Computed values

[r²SCAN] Sb3AsO6 in No. 2: density = 5.00 g/cm³, energy above competing phases = 13 meV/atom, cohesive energy = 4.09 eV/atom